Calculations on V(Al) (q = 0) in AlCu (R-3m, rhombohedral) (32-atom supercell) with GGA-PBEsol (remark: doubtful: the k-mesh, or the interpolation on it, may be too coarse) yield an average DOS within approximately ±0.4 eV of the Fermi level of 0.342 states/eV per atom.
Calculations on the (010) facet of TaNbAl6 (C2/m, monoclinic) (thickness t = 7.7 Å) with r²SCAN yield a work function Φ of 4.39 eV.
Calculations on a 2D slab of Hf2SnS6 with r²SCAN yield an ionisation energy of 6.92 eV.
With GGA-PBE, we obtain for the (10-10) surface of wurtzite AlN (P63mc) (5.4 Å film) a theoretical electronic band gap of 2.51 eV. Measurements on bulk AlN (wurtzite, P63mc) find a band gap of 6.23 eV (direct).
With GGA-PBEsol, we obtain for Si(As) in CuAu-ordered Ga2PAs (P-4m2, tetragonal) (1 out of 8) a lattice parameter a of 3.916 Å, a lattice constant c of 5.550 Å, an average nearest-neighbor distance at the 4-coordinate dopant site of 2.368 Å and a ΔV/V (per-atom volumes) of -0.262 %.
Calculations on the (100) facet of PtPb4 (P4/nbm, tetragonal) (thickness t = 10.0 Å) with r²SCAN (remark: doubtful: it includes the strain energy of another functional's geometry) yield a surface energy of 0.54 J/m2.
Calculations on Cr(Mo) (q = 0) (site 1 of 2) in Mo3CrN4 (P-6m2, hexagonal) (32-atom supercell) with GGA-PBE (remark: doubtful) yield an average DOS within approximately ±0.4 eV of the Fermi level of 0.585 states/eV per atom.
Calculations on a 2D slab of indium(II) telluride (R3m, rhombohedral) (1 layer thick) with PBE+D3 (remark: doubtful) yield an electron band mass of 0.14 mₑ.